Computed values

reaction Rh(EtCp)(chd)(g) + 14 H2O(g) → Rh(s) + C6H6(g) + 7 CO2(g) + 39/2 H2(g), chd: 1,3-cyclohexadiene by optB88-vdW//rev-vdW-DF2 (remark: this method missed its lab check, putting depositions too far uphill) → electronic reaction energy 5.66 eV, reaction free energy with each gas at 1 bar (200 °C) -4.39 eV, reaction free energy with each gas at 1 bar (300 °C) -5.76 eV, reaction free energy with each gas at 1 bar (400 °C) -7.18 eV
reaction Ti(N(CH3)2)3Cp(g) + 2 H2(g) + 2 SiH4(g) → TiSi2(s) + 3 HCN(g) + 8 CH4(g) by r²SCAN+rVV10//rev-vdW-DF2 (remark: this method missed its lab check, putting depositions too far uphill) → electronic reaction energy -1.94 eV, reaction free energy with each gas at 1 bar (200 °C) -5.96 eV, reaction free energy with each gas at 1 bar (300 °C) -6.84 eV, reaction free energy with each gas at 1 bar (400 °C) -7.71 eV
reaction MoCp2Cl2(g) + 2 Al(CH3)3(g) → Mo(s) + 2 Al(CH3)2Cl(g) + 2 CpH(g) + 1/2 CH3CCH(g) + 1/2 CH4(g) by r²SCAN+rVV10//rev-vdW-DF2 (remark: this method missed its lab check, putting depositions too far uphill) → electronic reaction energy 0.11 eV, reaction free energy with each gas at 1 bar (200 °C) -1.51 eV, reaction free energy with each gas at 1 bar (300 °C) -1.82 eV, reaction free energy with each gas at 1 bar (400 °C) -2.13 eV
conversion of 5 gaseous TiI4, 23 gaseous SiCl4 and 16 gaseous H2 into solid Ti5Si3, 20 gaseous SiCl3I and 32 gaseous HCl by optB88-vdW//rev-vdW-DF2 (remark: this method missed its lab check, putting depositions too far uphill) → electronic reaction energy 30.51 eV, reaction free energy with each gas at 1 bar (200 °C) 23.32 eV, reaction free energy with each gas at 1 bar (300 °C) 21.80 eV, reaction free energy with each gas at 1 bar (400 °C) 20.31 eV
reaction Co(Me-amd)2(g) + 1/2 (CH3)2NNH2(g) → Co(s) + 9/2 C2H4(g) + 11/6 N2(g) + 4/3 NH3(g), Me-amd: N,N'-dimethylacetamidinate by optB88-vdW//rev-vdW-DF2 (remark: this method missed its lab check, putting depositions too far uphill) → electronic reaction energy 1.20 eV, reaction free energy with each gas at 1 bar (200 °C) -3.57 eV, reaction free energy with each gas at 1 bar (300 °C) -4.45 eV, reaction free energy with each gas at 1 bar (400 °C) -5.33 eV